Simulation summary

DD-PBE0 on HSE06 geometries run on low quartz (silica), As-O pair (As_Si–O_i), charge 0, spin 1/2, about C1 symmetry, nucleus: O with 1 Si at 1.61 Å and 1 As at 1.75 Å, 2.4 Å from the atom with the most spin finished: ¹⁷O A_iso = -5.90 MHz, uniaxial hyperfine constant b of the oxygen-17 nucleus (A∥ = a + 2b) = -5.56 MHz, ¹⁷O NQCC = -7.80 MHz, Voronoi spin population of the atom = 0.023 electrons
HSE06 run on m-hafnium oxide, interstitial Mo, charge +1, spin 1/2, about C1 symmetry, nucleus: O with 4 Hf at 2.15 to 2.40 Å and 1 Mo at 2.20 Å, 2.2 Å from the atom with the most spin finished: ¹⁷O A_iso = -1.07 MHz, uniaxial hyperfine constant b of the oxygen-17 nucleus (A∥ = a + 2b) = -2.36 MHz, ¹⁷O NQCC = -2.18 MHz, asymmetry parameter η = 0.36, Voronoi spin population of the atom = 0.021 electrons, p contribution to the site's PAW-sphere spin magnetisation = 0.005 electrons